| compound | space group | case | theory | remark | result |
|---|---|---|---|---|---|
| zeta-V4C3 | - | - | r2SCAN meta-GGA | - | density of electronic states g(E) within roughly 0.2 eV on either side of the Fermi level 0.465 states/eV per atom |
| YPd2Ga | Pnma | (100) surface, 7.3 Å film | DFT (PBEsol) | doubtful | density of electronic states g(E) within roughly 0.2 eV on either side of the Fermi level 0.626 states/eV per atom |
| Ni8Te | I4/mmm, tetragonal | - | vdW-DF2 | - | density of electronic states g(E) within roughly 0.2 eV on either side of the Fermi level 1.478 states/eV per atom; spin polarisation in the vicinity of the Fermi level -30.80 %; maximum spin magnetic moment on a single atom 0.230 μB |
| (101)-oriented ordered CoGa0.8Al0.2 surface | P4/mmm, tetragonal | thickness t = 8.3 Å | HSE06 hybrid DFT | - | density of electronic states g(E) within roughly 0.2 eV on either side of the Fermi level 0.300 states/eV per atom; spin polarisation in the vicinity of the Fermi level -5.24 %; maximum spin magnetic moment on a single atom 1.766 μB |
| (100)-oriented V4Al3 surface | I4/mmm, tetragonal | thickness t = 6.2 Å | DFT-LDA | - | density of electronic states g(E) within roughly 0.2 eV on either side of the Fermi level 0.912 states/eV per atom |
| (001)-oriented trimanganese silicide surface | Pmmn, orthorhombic | thickness t = 8.5 Å | DFT (PBEsol) | doubtful | density of electronic states g(E) within roughly 0.2 eV on either side of the Fermi level 0.979 states/eV per atom; spin polarisation in the vicinity of the Fermi level 7.91 %; maximum spin magnetic moment on a single atom 2.513 μB |
| (001)-oriented NbGe surface | P213, cubic | thickness t = 12.7 Å | HSE06 hybrid DFT | - | density of electronic states g(E) within roughly 0.2 eV on either side of the Fermi level 0.350 states/eV per atom |
| CaMgAu2 | R-3m | (11-20) surface, 11.6 Å film | r2SCAN meta-GGA | - | density of electronic states g(E) within roughly 0.2 eV on either side of the Fermi level 0.369 states/eV per atom |
| ZrNiAuAl | - | thin (10-10)-oriented layer, thickness ≈ 11 Å, Pd substituted for the outermost Au | HSE06 hybrid DFT | - | density of electronic states g(E) within roughly 0.2 eV on either side of the Fermi level 0.506 states/eV per atom |
| ZrIr2In | I4/mmm | - | HSE12s+SOC | - | density of electronic states g(E) within roughly 0.2 eV on either side of the Fermi level 0.210 states/eV per atom; average Fermi velocity 9.321 10⁵ m/s |
| NdScGe | I4/mmm, tetragonal | - | v2-sregTM | - | density of electronic states g(E) within roughly 0.2 eV on either side of the Fermi level 1.143 states/eV per atom; spin polarisation in the vicinity of the Fermi level 67.67 %; maximum spin magnetic moment on a single atom 3.113 μB |
| (100)-oriented CaMnIrGe2 surface | I-4m2, tetragonal | thickness t = 8.0 Å | r²SCAN+rVV10 | - | density of electronic states g(E) within roughly 0.2 eV on either side of the Fermi level 0.460 states/eV per atom; spin polarisation in the vicinity of the Fermi level 12.95 %; maximum spin magnetic moment on a single atom 3.721 μB |